DFT results

| formula | symmetry | case | theory | N(E) within ~0.4 eV of EF [states/eV per atom] |
|---|---|---|---|---|
| Al2GaN2As | P3m1, trigonal | Cd-for-Al substitution (site 3 of 4), 1 in 16 | HSE06 | 0.053 |